DFT results

formula, symmetry, theory, magnetization M [μB per atom]
MgMnCo4, "F-43m, no. 216", PBE, 1.63